Computed values

[DFT-r2SCAN] InLa2Si [P4/mmm, No. 123], on the lattice of La2InGa: nearest-neighbor distance averaged over all atoms = 3.268 Å, Si-site bond length averaged over the 8 nearest neighbours = 3.180 Å